[Stillinger-Weber (force field)] rhombohedral Cd5SSe2Te2 (space group R3m): B0 = 49 GPa
[EAM (force field)] cubic intermetallic Fe5Mo3 (space group Im-3m): B0 = 202 GPa